First-principles data

r²SCAN-D4//ωB97X-D3(BJ) predicts that the reactant complex of the gas-phase protolysis Co(Me-amd)2 + HCOOH → Co(Me-amd)(HCOO) + HMe-amd (quartet; HMe-amd: N,N'-dimethylacetamidine, Me-amd: N,N'-dimethylacetamidinate) (remark: not checked against measurements) has an enthalpy at 298 K relative to the separated reactants of -49.9 kJ/mol. r²SCAN gives a Zn atom (bonded to 4 O; to 5 O without the defect; 2.66 Å from the defect) at an O vacancy with one H 3.4 Å away (charge -1; as H on metal; the missing O was bonded to 3 In and 1 Zn; the metals nearest to the vacant site are In at 1.7 Å, Zn at 2.0 Å, Zn at 2.2 Å, Zn at 2.7 Å and Zn at 3.0 Å) in amorphous oxide of In and Zn in the atomic ratio 1:3 (remark: not checked against measurements; a learned potential made the glass; it may ionize in a larger cell; metals trap two of the electrons, and in HSE06 such forms are almost never as stable as charge +1; without the cell's charged background, about 0.2 eV higher per unit of positive charge; with the core hole its sign may differ) an initial-state Zn 1s binding-energy shift (relative to its element's mean in the defect-free film) of 0.22 eV and an initial-state Zn 1s binding-energy shift (relative to the same atom without the defect) of 0.28 eV. r²SCAN ΔSCF on HSE06 geometries predicts that an added P atom (bonded to 3 Si at 2.24 to 2.26 Å; 0.9 Å into the Si from the interface) at a Si dangling bond (backed by three Si, a centre of the Pb family) with P in place of the Si (charge 0; 0.9 Å into the Si from the interface) in a stack of Si4O5N2 on (001) silicon (remark: atoms' shifts narrowly missed their lab check; one small model of the interface) has a core-level P 2p3/2 binding energy (from the valence band maximum of Si, calibrated to one measured line) of 128.44 eV. HSE06 predicts that a Ga vacancy near the interface of pseudomorphic Al0.5Ga0.5N on GaN(0001) (3.5 Å into the Al0.5Ga0.5N from interface 2, the N face, (000-1), of GaN against Al0.5Ga0.5N, at a site bonded to 4 N) (remark: one site in one model; this method missed its lab check) has an effective correlation energy U (charge -1) of 0.43 eV and an effective correlation energy U (charge -2) of 0.36 eV.